Within LAK, SrMo2Si2C in P4/mmm is found to have a volume of 16.9 Å^3/atom.